Simulation summary

Task: estimate the MACE-MPA-0 (machine-learned potential) result for Ru2NiCu3 (P-3m1).
Answer: volume 13 Å³ per atom

Task: estimate the PBE result for ZrTiN₂ (C2/m, no. 12).
Answer: computed band gap 0.0 eV

Q: What does PBEsol give for hafnium silicate (I4̄m2, no. 119) (remark: doubtful)?
A: The mean electron effective mass is 1.65 electron masses.

Task: estimate the vdW-DF2 result for 2H delafossite copper indium oxide.
Answer: computed band gap 0.0 eV